Calculated properties

formula; system; method; remark; nuclear quadrupole coupling constant C_Q of ¹⁷O [MHz]
InGaZnO4 quenched into the amorphous state at 270 K ps⁻¹; "O atom (bonded to 1 In and 2 Ga; 3.49 Å from the defect) at an O vacancy holding one H (charge -1; as H on metal; the missing O was bonded to 1 In and 2 Ga; nearest metals Ga at 1.7 Å, Ga at 1.8 Å, In at 2.5 Å, Ga at 3.4 Å and Zn at 3.4 Å)"; HSE06 on r2SCAN geometries; "such values missed their lab check; a learned potential made the glass; metals trap two of the electrons, and in HSE06 such forms are almost never as stable as charge +1; includes a lasting rearrangement of the glass"; 6.46
amorphous oxide with a metal composition of In:Ga:Zn = 4:2:3; "O atom (bonded to 4 In; 3.35 Å from the defect) at an O vacancy holding one H (charge -1; as H on metal; the missing O was bonded to 2 In and 2 Zn; nearest metals Zn at 1.8 Å, Zn at 1.9 Å, In at 2.1 Å, In at 2.5 Å and Zn at 3.6 Å)"; LAK on r2SCAN geometries; "such values missed their lab check; a learned potential made the glass; it may ionize in a larger cell; metals trap two of the electrons, and in HSE06 such forms are almost never as stable as charge +1"; 2.77